Calculated properties

When the Sc-Ti-Pd compound Sc$_{2}$TiPd$_{3}$ [Cmmm, #65] is calculated with r2SCAN, the g(E$_{F}$) is 0.69 per eV per atom.
When the Ni-Ru-Zn compound Ni$_{5}$RuZn$_{6}$ [Cmmm, #65] is calculated with r2SCAN, the real part of the dielectric function at 633 nm is -5.4 and the imaginary permittivity ε″ at 633 nm is 19.
When K₂La₂USe₆ [C2/m] is calculated with r2SCAN+rVV10 shifted to the HSE06 gap, the refractive index at 589 nm normal to the ab plane is 2.08, the n(589 nm) at 24° from the a axis is 2.29 and the refractive index at 589 nm for light polarized at 24° to b is 2.29.
When the Hf-Zr-Co compound HfZrCo$_{2}$ [Cmcm, #63] is calculated with r2SCAN, the g(E$_{F}$) is 0.45 per eV per atom.
When the rubidium uranium bromide RbUBr$_{5}$ [C2/c, #15] is calculated with r2SCAN+U, the CBM effective mass is 39.00 m0.
When the Sc-Mg-Cu compound ScMgCu$_{10}$ [Pmmm, #47] is calculated with r2SCAN, the width of the hyperbolic region is 0.00 eV and the interband ε$_{2}$ averaged over 800–2500 nm is 41.
We ran r2SCAN on the La-Ir-Cu compound La$_{2}$IrCu$_{3}$ [Fmmm, #69] and found that its average Bader charge of La is 1.50 e, its average Bader charge of Ir is -1.49 e and its average Bader charge of Cu is -0.51 e.
When the nickel palladium aluminum phosphide Ni$_{4}$PdAlP [P4/mmm, #123] is calculated with r2SCAN, the CIELAB lightness L* is 82, the a* value is 3, the color parameter b* is 4 and the chroma C* is 4.
When Ca3Zn8Sn3 [Immm] is calculated with r2SCAN, the Im ε$_{inter}$ at ħω = 0.5 eV is 84, the Im ε$_{inter}$ at ħω = 0.75 eV is 72, the Im ε$_{inter}$ at ħω = 1 eV is 51, the Im ε$_{inter}$ at ħω = 1.25 eV is 34, the Im ε$_{inter}$ at ħω = 1.5 eV is 30 and the Im ε$_{inter}$ at ħω = 2 eV is 21.
When the Hf-Ir-Zn compound Hf$_{3}$Ir$_{2}$Zn [Cmmm, #65] is calculated with r2SCAN, the ΔE$_{f}$ is -0.74 eV atom⁻¹.
We ran r2SCAN+rVV10 shifted to the HSE06 gap on C$_{28}$H$_{14}$F$_{10}$N$_{4}$ [P$\bar{1}$, #2] and found that its calculated E$_{onset}$ − E$_{g}$ is 0.16 eV, its energy at which direct absorption first reaches 10 per micrometre is 3.25 eV, its optical absorption coefficient for vertical transitions at a wavelength of 589 nm is 0.00 per μm and its theoretical maximum power conversion efficiency of a 0.5 μm thick solar cell from direct absorption is 3.0 %.
When the rubidium lead scandium chloride RbPbScCl$_{6}$ [P$\bar{3}$1c, #163] is calculated with r2SCAN shifted to the HSE06 gap + spin-orbit coupling, the energy at which direct absorption first reaches 1 per micrometre is 4.83 eV, the calculated E$_{onset}$ − E$_{g}$ is 0.00 eV, the energy at which direct absorption first reaches 10 per micrometre is 4.83 eV, the optical absorption coefficient for vertical transitions at a wavelength of 589 nm is 0.00 per μm and the theoretical maximum power conversion efficiency of a 0.5 μm thick solar cell from direct absorption is 0.0 %.
We ran r2SCAN on NiZn8Ga2 [C2/m] and found that its average Bader volume of Ni is 13.7 Å3, its average Bader volume of Zn is 14.6 Å3 and its average Bader volume of Ga is 17.5 Å3.
We ran r2SCAN on AuSbAs$_{2}$ [R3m, #160] and found that its calculated fundamental gap including spin–orbit effects is 0.00 eV.
We ran r2SCAN on Sc3Mg2 [R-3m] and found that its calculated bandgap is 0.00 eV.
When the Sc-Mg-Zn compound Sc$_{2}$MgZn$_{16}$ [R3m, #160] is calculated with r2SCAN, the 3d-projected local density of states at the Fermi level per eV per scandium atom is 0.90 and the 3d-projected local density of states at the Fermi level per eV per zinc atom is 0.006.
We ran r2SCAN on FrAm(SeO$_{4}$)$_{2}$ [P$\bar{1}$, #2] and found that its ΔE$_{f}$ is -1.53 eV atom⁻¹.
When Mg8Ru [I4/mmm] is calculated with r2SCAN, the Drude plasma frequency is 4.04 eV, the RMS Fermi velocity is 6.65 ×10⁵ m/s, the electrical resistivity times electron MFP is 21.4 ×10⁻¹⁶ Ω m², the lowest plasma frequency ω$_{p}$ is 3.83 eV, the maximum Drude plasma frequency is 4.43 eV and the figure of merit ρλ along the optimal transport axis is 19.0 ×10⁻¹⁶ Ω m².
When the lanthanum gallium aluminum oxide La$_{3}$Ga$_{2}$AlO$_{9}$ [P$\bar{3}$m1, #164] is calculated with HSE06, the calculated direct band gap is 5.00 eV and the calculated fundamental gap including spin–orbit effects is 4.75 eV.
We ran r2SCAN on NiAs-type PtBi [P63/mmc] and found that its Im ε$_{inter}$ at ħω = 3 eV is 11 and its Im ε$_{inter}$ at ħω = 5 eV is 7.1.
When the Sr-Ni-Ir-Cu compound SrNiIrCu [R3m, #160] is calculated with r2SCAN, the calculated fundamental gap including spin–orbit effects is 0.00 eV.
When the silver palladium fluoride Ag$_{2}$PdF$_{4}$ [P2$_{1}$/c, #14] is calculated with r2SCAN, the bulk modulus B is 58 GPa.
When Sr12MgZn6 [Im-3] is calculated with r2SCAN, the Mg magnetic moment is 0.33 μ_B.
We ran r2SCAN+rVV10 shifted to the HSE06 gap on the rubidium thallium bromide Rb$_{2}$Tl$_{3}$Br$_{5}$ [C2/m, #12] and found that its refractive index in the long-wavelength limit is 1.94, its optical dielectric constant is 3.78, its refractive index at 589 nm is 2.02, its optical birefringence (λ → ∞) is 0.115, its birefringence at 589 nm is 0.135 and its constringence is 17.